Task: estimate the HSE06//r²SCAN+rVV10 result for initially clean diamond(100)-(2×1) with symmetric dimers after adsorption of 23.7 H atoms per nm² (1.01 nm² cell) (remark: a rebuilt layer, which a real surface needn't reach; r2SCAN+rVV10 missed its lab check on level shifts; r2SCAN+rVV10's magnetism here may be an artefact).
Answer: surface-modification-induced change in vacuum level relative to the electrostatic potential at the slab center -2.81 eV

Q: What does rev-vdW-DF2//r²SCAN+rVV10 give for InP (110) surface, bare before adsorption, with 4.1 × 10¹⁴ F atoms/cm² adsorbed (1.47 nm² cell) (remark: a rebuilt layer, which a real surface needn't reach; r2SCAN+rVV10 missed its lab check on level shifts)?
A: The surface-modification-induced change in vacuum level relative to the electrostatic potential at the slab center is 0.09 eV.

Q: What does rev-vdW-DF2//r²SCAN+rVV10 give for the initially bare amorphous HfO2 surface after substitution of 2 Cl for each of 5.0 O atoms per nm² (1.20 nm² cell) (remark: a rebuilt layer, which a real surface needn't reach; one patch of a glass that a learned potential made)?
A: The surface-modification-induced change in vacuum level relative to the electrostatic potential at the slab center is 1.35 eV.

Q: What does rev-vdW-DF2//r²SCAN+rVV10 give for initially bare rutile TiO2(110), after replacing 2.6 O per nm² by 2 F each (1.15 nm² cell) (remark: sensitive to the slab's thickness)?
A: The surface-modification-induced change in vacuum level relative to the electrostatic potential at the slab center is 0.85 eV.

Task: estimate the HSE06//r²SCAN+rVV10 result for partially F-substituted Si(100)-(2×1):H (one H per dimer atom, 5.1 H nm⁻² exchanged for F) (1.18 nm² cell) (remark: r2SCAN+rVV10 missed its lab check on level shifts).
Answer: surface-modification-induced change in vacuum level relative to the electrostatic potential at the slab center 1.28 eV

Q: What does rev-vdW-DF2//r²SCAN+rVV10 give for an originally pristine β-phase Si3N4(10-10) surface that has adsorbed 4.5 HCl per square nanometer (1.32 nm² cell) (remark: a rebuilt layer, which a real surface needn't reach)?
A: The surface-modification-induced change in vacuum level relative to the electrostatic potential at the slab center is -0.56 eV.

Task: estimate the r²SCAN+rVV10 result for initially clean AlN(10-10) with 3.2 adsorbed HCl molecules per nm² (0.93 nm² cell).
Answer: surface-modification-induced change in vacuum level relative to the electrostatic potential at the slab center 1.38 eV

Q: What does rev-vdW-DF2//r²SCAN+rVV10 give for pristine a-InGaZnO4 after adsorption of 3.4 H/nm² (1.16 nm² cell) (remark: a rebuilt layer, which a real surface needn't reach; one patch of a glass that a learned potential made)?
A: The surface-modification-induced change in vacuum level relative to the electrostatic potential at the slab center is -0.84 eV.

Q: What does HSE06//r²SCAN+rVV10 give for initially bare α-Al2O3(0001), after adsorbing 0.7 HCl per nm² (1.37 nm² cell)?
A: The surface-modification-induced change in vacuum level relative to the electrostatic potential at the slab center is 0.68 eV.

Q: What does RPBE//r²SCAN+rVV10 give for hydroxylated MgO(111), with 13.1 bridging OH per nm², after replacing 3.3 OH per nm² by Cl (0.92 nm² cell)?
A: The surface-modification-induced change in vacuum level relative to the electrostatic potential at the slab center is 2.19 eV.

Q: What does rev-vdW-DF2//r²SCAN+rVV10 give for hydroxylated monoclinic ZrO2(-111), with 4.5 bridging OH per nm², after adsorbing 3.0 HF per nm² (1.33 nm² cell) (remark: a rebuilt layer, which a real surface needn't reach)?
A: The surface-modification-induced change in vacuum level relative to the electrostatic potential at the slab center is 0.50 eV.

Q: What does HSE06//r²SCAN+rVV10 give for the initially clean, siloxane-terminated α-quartz SiO2(0001) surface after adsorption of 4.9 HCl molecules per nm² (1.44 nm² cell) (remark: a rebuilt layer, which a real surface needn't reach)?
A: The surface-modification-induced change in vacuum level relative to the electrostatic potential at the slab center is -0.69 eV.

Task: estimate the RPBE//r²SCAN+rVV10 result for initially clean bixbyite In2O3(111) with 5.1 O atoms per nm² each replaced by 2 Br (1.78 nm² cell) (remark: a rebuilt layer, which a real surface needn't reach).
Answer: surface-modification-induced change in vacuum level relative to the electrostatic potential at the slab center 1.73 eV

Task: estimate the RPBE//r²SCAN+rVV10 result for reconstructed hydroxylated hexagonal La2O3(0001) (OH-terminated) with 0.8 OH/nm² replaced by Cl (1.20 nm² cell).
Answer: surface-modification-induced change in vacuum level relative to the electrostatic potential at the slab center 0.27 eV

Q: What does rev-vdW-DF2//r²SCAN+rVV10 give for Si0.5Ge0.5(100)-(2×1), with one Cl on each dimer atom, after adsorbing 6.5 O per nm² (1.23 nm² cell) (remark: a rebuilt layer, which a real surface needn't reach; one random arrangement of the alloy; r2SCAN+rVV10 missed its lab check on level shifts)?
A: The surface-modification-induced change in vacuum level relative to the electrostatic potential at the slab center is -0.19 eV.

Q: What does RPBE//r²SCAN+rVV10 give for HF-treated bixbyite Y2O3(111) (bare before treatment, 1.5 HF/nm² adsorbed) (1.94 nm² cell)?
A: The surface-modification-induced change in vacuum level relative to the electrostatic potential at the slab center is -0.30 eV.